Calculated properties

At the r2SCAN level, an O atom (bonded to 1 In, 1 Ga and 2 Zn; 2.68 Å from the defect) at interstitial H (charge -1; as H on metal; nearest metals Zn at 1.6 Å, In at 2.0 Å, Zn at 3.2 Å, Zn at 3.3 Å and In at 3.7 Å) in InGaZnO₄ in a low-density amorphous state at 5.53 g/cm³ (remark: such values missed their lab check; a learned potential made the glass; usually not the lowest form at this charge; the sign means little, as η is near 1) shows a quadrupole coupling C_Q of ¹⁷O of -2.82 MHz and a field-gradient asymmetry η of 0.97.